Computed values

Task: estimate the PBEsol ΔSCF on r2SCAN+rVV10 geometries result for a surface Zr atom (bonded to H and 6 O; 0.8 Å below the adsorbate-free surface's top heavy atom) beside reacted SiH4 (split into SiH3 (on O) and H (on Zr)) on clean m-ZrO2(-111) (surface coverage 0.75 nm⁻²) (remark: its lab check passed, but had no case like this; other products may be lower; less sure for a transition metal in a compound).
Answer: Zr 3d5/2 binding energy shift relative to the substrate peak -0.51 eV